r²SCAN predicts that FHfN (P6_3/mmc, No. 194) has a ρ_calc of 8.59 g/cc and an energy of cohesion of 6.81 eV per atom.
r2SCAN+D3 gives CuH2Zr2 (I4/mmm, No. 139) a ρ_calc of 6.71 g/cc, an E_hull (compound itself excluded from the hull) of 52 meV atom⁻¹ and a Fermi-level density of states of 0.66 per eV per atom.
r²SCAN predicts that GeSiP2N6 (C2/c) has a ρ_calc of 4.66 g/cc and an energy of cohesion of 4.89 eV per atom.
r2SCAN+U predicts that K2NaCrF6 (Fm-3m) has a ρ_calc of 3.17 g/cc.
r²SCAN predicts that ClN2Sr2Y (R-3m, No. 166) has a ρ_calc of 4.66 g/cc, an E_hull (compound itself excluded from the hull) of 86 meV atom⁻¹ and an energy of cohesion of 4.78 eV per atom.
r²SCAN predicts that LaNiOP (P4/nmm, No. 129) has a ρ_calc of 6.13 g/cc, an E_hull (compound itself excluded from the hull) of -41 meV atom⁻¹, an energy of cohesion of 5.83 eV per atom and a Fermi-level density of states of 0.33 per eV per atom.
r2SCAN+U predicts that F3TlV (P6_3/mmc, No. 194) has a ρ_calc of 6.32 g/cc and an E_hull (compound itself excluded from the hull) of 93 meV atom⁻¹.
r2SCAN+U predicts that CrFeLa2O6 (P2_1/c, No. 14) has a ρ_calc of 6.66 g/cc and an E_hull (compound itself excluded from the hull) of 4 meV atom⁻¹.
r²SCAN predicts that LiScZn2Sn2 (P3m1) (no spin) has a ρ_calc of 5.82 g/cc, an energy of cohesion of 2.92 eV per atom and a Fermi-level density of states of 0.13 per eV per atom.
r2SCAN+U predicts that V2SiO4 (Pnma) has a ρ_calc of 4.16 g/cc and an E_hull (compound itself excluded from the hull) of 26 meV atom⁻¹.
r²SCAN predicts that ordered PdIn0.5Ga0.5 (P6_3/mmc, No. 194) has a ρ_calc of 9.62 g/cc, an E_hull (compound itself excluded from the hull) of 10 meV atom⁻¹, an energy of cohesion of 3.96 eV per atom and a Fermi-level density of states of 0.25 per eV per atom.
GGA-PBE predicts that Cl3CrK (Pnma, No. 62) has a ρ_calc of 2.69 g/cc, an E_hull (compound itself excluded from the hull) of 54 meV atom⁻¹, an energy of cohesion of 3.26 eV per atom and a Fermi-level density of states of 0.20 per eV per atom.
r2SCAN+rVV10 predicts that MnRuO3 (P-1) has a ρ_calc of 6.58 g/cc, an E_hull (compound itself excluded from the hull) of 76 meV atom⁻¹ and an energy of cohesion of 5.29 eV per atom.
r²SCAN predicts that TiV2C3 (I4/mmm) has a ρ_calc of 5.54 g/cc, an E_hull (compound itself excluded from the hull) of 63 meV atom⁻¹, an energy of cohesion of 6.81 eV per atom and a Fermi-level density of states of 0.47 per eV per atom.
GGA-PBE gives Cu2Li5Sc (P4/mmm, No. 123) a ρ_calc of 2.48 g/cc, an E_hull (compound itself excluded from the hull) of 29 meV atom⁻¹, an energy of cohesion of 2.47 eV per atom and a Fermi-level density of states of 0.54 per eV per atom.
r2SCAN+D4 gives N2S4O4 (P-1) (no spin) a ρ_calc of 2.48 g/cc.
r2SCAN+U gives Mn4O26Pd9 (P2/m, No. 10) a ρ_calc of 5.89 g/cc and an E_hull (compound itself excluded from the hull) of 45 meV atom⁻¹.
r2SCAN+U gives CsF5Mn (Pnma, No. 62) a ρ_calc of 3.86 g/cc and an E_hull (compound itself excluded from the hull) of 6 meV atom⁻¹.
r2SCAN+rVV10 predicts that AlCl4FK2 (P4/mmm, No. 123) has a ρ_calc of 2.30 g/cc, an E_hull (compound itself excluded from the hull) of 14 meV atom⁻¹ and an energy of cohesion of 3.91 eV per atom.
r2SCAN+U gives La3NiO8SrZn (Cm, No. 8) a ρ_calc of 6.71 g/cc.
r2SCAN+rVV10 predicts that Se4SnSr3 (P4/mmm, No. 123) has a ρ_calc of 4.89 g/cc, an E_hull (compound itself excluded from the hull) of 23 meV atom⁻¹ and an energy of cohesion of 4.40 eV per atom.
GGA-PBE predicts that As2SSr3 (P-62m, No. 189) has a ρ_calc of 4.02 g/cc, an E_hull (compound itself excluded from the hull) of 118 meV atom⁻¹, an energy of cohesion of 3.63 eV per atom and a Fermi-level density of states of 0.10 per eV per atom.
r2SCAN+D4 gives ordered Y2Te1.5Se1.5 (R3m, No. 160) a ρ_calc of 5.16 g/cc and an E_hull (compound itself excluded from the hull) of 101 meV atom⁻¹.
r2SCAN+U+rVV10 gives O1-cobalt dioxide a ρ_calc of 5.11 g/cc and an E_hull (compound itself excluded from the hull) of 200 meV atom⁻¹.
r²SCAN predicts that AuCuGd (Imm2, No. 44) has a ρ_calc of 11.54 g/cc, an E_hull (compound itself excluded from the hull) of 38 meV atom⁻¹, an energy of cohesion of 4.34 eV per atom and a Fermi-level density of states of 0.56 per eV per atom.
r2SCAN+rVV10 gives Br5Cs3Fe (I4/mcm, No. 140) a ρ_calc of 4.18 g/cc, an E_hull (compound itself excluded from the hull) of 7 meV atom⁻¹ and an energy of cohesion of 3.26 eV per atom.
r²SCAN predicts that MnO6Pt3 (Cmmm, No. 65) has a ρ_calc of 10.72 g/cc, an E_hull (compound itself excluded from the hull) of 63 meV atom⁻¹ and an energy of cohesion of 4.67 eV per atom.
r2SCAN+U predicts that FeNaO8Rh2 (P2/c, No. 13) has a ρ_calc of 5.02 g/cc, an E_hull (compound itself excluded from the hull) of 143 meV atom⁻¹ and a Fermi-level density of states of 0.16 per eV per atom.
GGA-PBEsol predicts that NiS4V2 (Fd-3m, No. 227) has a ρ_calc of 4.48 g/cc and a Fermi-level density of states of 0.67 per eV per atom.
r2SCAN+U predicts that Cr3LaO6 (C2/m, No. 12) has a ρ_calc of 5.10 g/cc and an E_hull (compound itself excluded from the hull) of 49 meV atom⁻¹.
r2SCAN+D4 gives As2Ge2Te5 (P-3m1, No. 164) a ρ_calc of 6.24 g/cc and an E_hull (compound itself excluded from the hull) of 43 meV atom⁻¹. Experimentally, it has a density of 6.3 g/cm³ (trigonal, X-ray density).
r²SCAN gives K5Ni2O6 (Cm, No. 8) a ρ_calc of 2.51 g/cc, an E_hull (compound itself excluded from the hull) of 81 meV atom⁻¹ and an energy of cohesion of 3.61 eV per atom.